Crystal, Space group, System, Functional, Net spin on all the Al atoms [electrons], Net spin on all the C atoms [electrons], Net spin on all the Si atoms [electrons]
3C-SiC, "F-43m, cubic", "Al-on-Si substitution paired with an Al-on-Si substitution, polytype: 3C, charge: -1, electron spin: 1/2, symmetry: ~C2v", PBEsol on HSE06 geometries, 0.05, 0.89, 0.06